nickel bismuthide (Cmcm), (100)-oriented surface, 3.7 Å thick layer by HSE06 -> calculated band gap 0.00 eV [lab value: bulk NiBi (B8_1, P63/mmc): band gap 0 eV (a metal, no gap)]
double perovskite Sr2ScNbO6 (P21/c), (010)-oriented surface, 5.7 Å thick layer by r2SCAN+rVV10 (remark: doubtful: it includes the strain energy of another functional's geometry) -> surface energy 1.38 J/m2
LuAuAl (P31m), Hf substituting for Lu, 1 in 9 by PBEsol -> density of states within about 0.4 eV of the Fermi level 0.466 states/eV per atom
Y2ScIn2 (P4/mbm) by LDA -> density of states within about 0.2 eV of the Fermi level 0.995 states/eV per atom
RaI4 (P-1), (100)-oriented surface, 17.4 Å thick layer by PBEsol -> mean distance to the nearest neighbour 3.117 Å, distance between the film's outermost nuclei 17.49 Å, shortest distance between two atoms 2.858 Å
Rb4BeP2, (11-20) film, thickness: approx. 9 Å, indexing: ordered cell, substitution: Mg for outermost Be by PBEsol -> electron affinity 2.44 eV
AgZn2BO4 (I-42m), (100)-oriented surface, 9.5 Å thick layer by HSE03 -> calculated smallest direct gap 1.875 eV
YMn3Ga4O12 (Im-3) by PBEsol (remark: not the ground state) -> electron effective mass 1.46 m_e